Computed values

According to r²SCAN ΔSCF on HSE06 geometries, an O atom (bonded to 1 H at 0.99 Å, 1 Ga at 1.88 Å and 1 In at 2.23 Å; bonded to the added H; 3.8 Å into the amorphous InGaZnO4 from the interface) at interstitial H (charge +1; 4.7 Å into the amorphous InGaZnO4 from the interface) in a stack of amorphous Al2O3 on amorphous InGaZnO4 (remark: atoms' shifts narrowly missed their lab check; one small model of the interface; includes a wider rearrangement of the stack; not converged with the cell's size) has a defect-induced shift in the O 1s binding energy of the same atom of 1.68 eV.